Compound; Case; Theory; Remark; Spacing between cation layers 1 and 2 (counted from the surface, mean of both faces) [Å]; Spacing between cation layers 2 and 3 (counted from the surface, mean of both faces) [Å]; Spacing between cation layers 3 and 4 (counted from the surface, mean of both faces) [Å]; Spacing between cation layers 4 and 5 (counted from the surface, mean of both faces) [Å]
nonpolar o-phase (Pbcn) HfO₂ (101) film with 8 layers of metal ions and vacuum on both sides; indexed with a = 4.9 Å, b = 5.7 Å, c = 5.2 Å, coverage of 2 H₂O per 41 Å² on each surface; r2SCAN+rVV10; not checked against measurements; 1.665; 1.860; 1.753; 1.792